Computed values

| formula | space group | theory | mean electron effective mass [electron masses] |
|---|---|---|---|
| Fe(C3H6O)2(SCN)2 | P-1 | r2SCAN+rVV10 | 2.60 |